DFT results

At the HSE06 on r2SCAN geometries level, the recoil ejection of HfCl from the surface of amorphous HfO2 with 6.7 OH per nm², then modified (added HCl: 0.8 per nm²) (HfCl launched as a whole along the outward normal, its Hf having 6 bonds to surface O and lying 3.26 Å below the outermost atom, 1.19 nm² surface cell, T = 0 K) (remark: not checked against measurements; a learned potential made the glass) shows an unrelaxed binding energy of HfCl (cost of removal as a neutral unit, all atoms fixed) of 21.03 eV.